Computed values

[optB86b-vdW] Fe4RhCo3 in P4/mmm: calculated electronic band gap = 0.00 eV